Computed values

* MoCl4 on H-precovered Mo(110) (5.3 H/nm²), surface cell area 1.12 nm²: RPBE//rev-vdW-DF2 (remark: the same calculation in rev-vdW-DF2 missed its lab check on clean surfaces; it may split as it lands; an adsorbed state may be short-lived) change in E_ads with respect to the pristine surface (positive = less strongly bound) 0.04 eV
* RuO4 on O-precovered Ru(0001) (5.9 O/nm²), surface cell area 1.02 nm²: optB88-vdW//rev-vdW-DF2 (remark: the same calculation in rev-vdW-DF2 missed its lab check on clean surfaces; a bond is so stretched that an adsorbate may be little more than its pieces; an adsorbed state may be short-lived; a ligand has nearly left the adsorbed molecule; it may split as it lands) change in E_ads with respect to the pristine surface (positive = less strongly bound) 1.28 eV
* RhCl(PF3)2 adsorbed on Rh(111) already carrying 6.4 CH3 adsorbates per square nanometre, surface cell area 1.57 nm²: RPBE//rev-vdW-DF2 (remark: the same calculation in rev-vdW-DF2 missed its lab check on clean surfaces; it may split as it lands) change in E_ads with respect to the pristine surface (positive = less strongly bound) 0.97 eV
* Ir(EtCp)(chd) adsorbed on Ir(111) precovered with 5.6 NH per nm², 1.61 nm² cell, chd: 1,3-cyclohexadiene: r2SCAN+rVV10//rev-vdW-DF2 (remark: the same calculation in rev-vdW-DF2 missed its lab check on clean surfaces; the layer has a lower arrangement that the search missed; the search may have missed a lower arrangement of the layer; it binds differently on the clean surface) change in E_ads with respect to the pristine surface (positive = less strongly bound) 0.42 eV